DFT results

- a-InGaZnO (In:Ga:Zn = 2:1:2), metal with a share of the trapped electrons at an O vacancy holding one H (charge -1; with two electrons trapped on metals): LAK on r2SCAN geometries (remark: such values missed their lab check, which had only other elements; a learned potential made the glass; some sites may ionize in a larger cell; some sites aren't minima in HSE06; some sites include a lasting rearrangement of the glass; most sites are probably less stable than at charge +1) average absolute ¹¹⁵In quadrupole coupling constant C_Q over 10 sites occupied by In 258 MHz, minimum magnitude of the ¹¹⁵In quadrupolar coupling constant C_Q over 10 In sites 164 MHz, highest absolute value of C_Q(¹¹⁵In) across 10 sites occupied by indium 405 MHz, ¹¹⁵In C_Q magnitude std. dev. (1σ, 10 In sites) 77 MHz
- gas-phase dissociative electron attachment e⁻ + InH2(SiMe3) → InH2 + SiMe3⁻: r2SCAN-D4//ωB97X-D3(BJ) (remark: not checked against measurements) thermodynamic energy threshold E_thr at 0 K 1.77 eV